## monoclinic ZrCu2Li2S4 [C2/m, #12]
hybrid DFT (HSE06) results
calculated lowest direct bandgap: 0.96 eV

## rhombohedral NH4GeBr3 [R3, #146]
hybrid DFT (HSE06) results
calculated lowest direct bandgap: 2.12 eV

## rhombohedral lead(II) titanate [R3m, #160]
hybrid DFT (HSE06) results
calculated lowest direct bandgap: 3.48 eV

## γ′-gallium monoselenide
hybrid DFT (HSE06) results
calculated lowest direct bandgap: 2.10 eV
volumetric mass density: 4.46 g/cm3
decomposition energy ΔE_d (compound minus competing phases): -109 meV atom⁻¹
experiment: GaSe (hexagonal, layered): density = 5.03 g/cm³; GaSe (mixed γ-ε): smallest direct gap = 2.13 eV (single crystal, 1.5 K, at zone centre, mixed γ-ε stacking, exciton series fit)